Crystal & Space group & System & Theory & Remark & Result \\
\hline
indium gallium zinc oxide & P2/m, #10 & interstitial F next to an Al-for-Ga substitution, Ga and Zn ordered in rows, charge -1, atom: F with 1 Al at 1.82 Å, 2 Zn at 2.00 Å and 2 O at 2.27 Å, part of the defect & r2SCAN ΔSCF & such values missed their lab check, which had only other elements & F 1s core-level binding energy shift relative to substitutional F on the O site in charge state +1 -1.82 eV; initial-state component of the F 1s XPS chemical shift, referenced to fluorine substituting for oxygen in the +1 charge state -2.43 eV; final-state screening term in ΔE_B(F 1s) relative to F_O(q = +1) 0.61 eV \\
dinickel silicide & Pnma, #62 & randomly located silicon vacancy defects (V_Si), 3.1 defects per 100 lattice sites, i.e. 9% of the Si sublattice & r2SCAN on PBEsol geometries & - & rough proportion of the projected density of states (PDOS) at the Fermi energy due to silicon 6 %; rough proportion of the projected density of states (PDOS) at the Fermi energy due to nickel 94 % \\
gas-phase reaction SiMe3(OiPr) → SiMe3(OH) + propene & - & - & transition-state theory on PBE0-D3(BJ) & not checked against measurements & base-10 logarithm of the high-pressure limiting rate constant (in s⁻¹) at 200 °C -14.2; base-10 logarithm of the high-pressure limiting rate constant (in s⁻¹) at 300 °C -9.3; base-10 logarithm of the high-pressure limiting rate constant (in s⁻¹) at 400 °C -5.8 \\
gas-phase electron-impact dissociative ionization e + OCH3 → CH3⁺ + O + 2e & - & parent molecule: methoxy radical & ωB97M-V//ωB97X-D3(BJ) & not checked against measurements & thermodynamic threshold energy at 0 K 13.67 eV \\
a-Al2O3-coated a-InGaZnO4 & - & added N atom (bonded to 1 Al at 1.78 Å, 1 Ga at 1.89 Å and 1 In at 2.12 Å; 0.1 Å into the amorphous InGaZnO4 from the interface) at an O vacancy with added N (charge -1; 0.1 Å into the amorphous InGaZnO4 from the interface) in a stack & HSE06 ΔSCF & atoms' shifts narrowly missed their lab check; one small model of the interface; includes a wider rearrangement of the stack & N 1s binding energy relative to the valence band maximum of amorphous InGaZnO4, calibrated to one measured peak 393.01 eV \\
Ba3Cd2Sb4 & C2/m, #12 & r²SCAN geometry, b < c < a setting & HSE06 + Boltzmann transport with a constant relaxation time & the same calculation in r2SCAN missed its lab check on Hall coefficients for a constant mean free path; without dispersion, so weakly bound layers or chains may lie too far apart; its Fermi surface is small, so slight doping could change this greatly; this method found a gap on its coarse mesh, which may be false; so anisotropic that a polycrystal's value can lie far from the mean & ordinary Hall effect (OHE) coefficient averaged over orientations at 295 K (weak field, negative for electrons) 259 ×10⁻¹⁰ m³/C \\
dissociative attachment of a free electron to GeH2Br (gas phase, products GeHBr⁻ and H) & - & - & B2GP-PLYP-D3(BJ)//ωB97X-D3(BJ) & not checked against measurements & thermodynamic threshold energy at 0 K 0.52 eV \\
methylated amorphous SiO2 as a model for SiOCH, with 2.8 Si–CH3 nm⁻² and 1.4 OH nm⁻² & - & reaction Ru(tmm)(CO)3 → Ru(tmm)(CO)2* + CO (Ru(tmm)(CO)3 = tricarbonyl(trimethylenemethane)ruthenium) at a full inhibitor layer of bis(dimethylamino)dimethylsilane (bound by SiMe2(NMe2)2 + H* → SiC4H12N* + C2H7N; 0.7 per nm²), 1.45 nm² periodic slab, gas held at 10 Pa & transition-state theory on HSE06-D3(BJ)//r2SCAN+rVV10 & not checked against measurements; from a constrained structure, not a true saddle; one patch of a glass that a learned potential made; the constraint may raise the top; the slab may have a lower form; with estimated vibrations & log10 of the first-order rate constant for reaction of the adsorbed species, in s⁻¹, at 250 °C -14.3 \\